| Compound | Case | Theory | Result |
|---|---|---|---|
| gaseous ZrMeF3⁻ | doublet, anion of: trifluoro(methyl)zirconium | ωB97X-D3(BJ) | Hirshfeld charge on Zr 0.45 e; Hirshfeld charge on the CH₃ ligand -0.36 e; net charge on each F atom from Hirshfeld population analysis -0.36 e; spin population (Hirshfeld) of the zirconium atom 0.88; Hirshfeld spin population ρ_s(CH₃) 0.05; Hirshfeld spin population on each F atom 0.02 |
| gaseous ZrF2Cl2⁻ | doublet, anion of: dichlorodifluorozirconium | ωB97X-D3(BJ) | Hirshfeld charge on Zr 0.43 e; net charge on each F atom from Hirshfeld population analysis -0.34 e; net charge on each Cl atom from Hirshfeld population analysis -0.37 e; spin population (Hirshfeld) of the zirconium atom 0.87; Hirshfeld spin population on each F atom 0.02; Hirshfeld spin population on each Cl atom 0.04 |
| gaseous ZrH2Cl2⁻ | doublet, anion of: dichlorodihydridozirconium | ωB97X-D3(BJ) | Hirshfeld charge on Zr 0.20 e; net charge on each H atom from Hirshfeld population analysis -0.25 e; net charge on each Cl atom from Hirshfeld population analysis -0.35 e; spin population (Hirshfeld) of the zirconium atom 0.90; Hirshfeld spin population on each H atom 0.02; Hirshfeld spin population on each Cl atom 0.03 |
| gaseous Zr(NH2)3 | name: triamidozirconium | ωB97X-D3(BJ) | Hirshfeld charge on Zr 0.57 e; Hirshfeld charge on each NH2 ligand -0.19 e; spin population (Hirshfeld) of the zirconium atom 0.96; ρ_spin(Hirshfeld) per NH₂ ligand 0.01 |